Calculated properties

HSE predicts that Bi on a lattice site complexed with F in an interstitial position in Si-I (minimum-energy configuration at every charge state) (remark: the pair may not be bound; a charge isn't stable at this strain) has a change in defect formation energy at -2% biaxial strain in the (001) plane, most favorable orientation, charge state +2, Fermi level at the VBM of 625 meV.